Simulation summary

When a Zn atom (in C2H5Zn; bonded to C, and to 3 Ir of the surface) of reacted ZnEt2 (split into C2H5Zn (on Ir) and C2H5 (on Ir)) on bare Ir(111) (coverage 0.98 per nm²) is calculated with PBEsol ΔSCF on r²SCAN+rVV10 geometries (remark: its lab check passed, but had no case like this; its calibration, in a metal, may not carry over; other products may be lower), the Fermi-referenced Zn 2p3/2 XPS binding energy calibrated to a single measured peak is 1020.77 eV.
When an O atom (bonded to 1 In and 3 Zn; 3.38 Å from the defect) at an O vacancy (charge +2; the missing O was bonded to 3 In and 1 Zn; nearest metals In at 2.3 Å, Zn at 2.5 Å, In at 2.7 Å, In at 3.2 Å and In at 3.3 Å) in amorphous In-Zn oxide (In:Zn = 1:2) is calculated with HSE06 on r²SCAN geometries (remark: such values missed their lab check; a learned potential made the glass), the C_Q (e²qQ/h) of ¹⁷O is -1.95 MHz.
When a magnesium atom occupying a hafnium lattice site in m-HfO2 (net magnetization 0 μB (q = 0), 1 μB (q = -1)) is calculated with DD-r²SCAN (remark: one charge is never the lowest (negative U)), the mass-weighted structural difference ΔQ = (Σ mi ΔR_i²)^½ between charge states 0 and -1 is 5.74 amu^½ Å and the largest atom displacement on changing charge state, 0/-1 is 0.83 angstrom.
When a phosphorus atom occupying a selenium lattice site in cristobalite-like GeSe2 in I-42d is calculated with DD-RSH-CAM (remark: this method missed its lab check on levels), the spectral width of the emission at T = 300 K (e⁻ capture, initial q = 0) is 0.32 eV.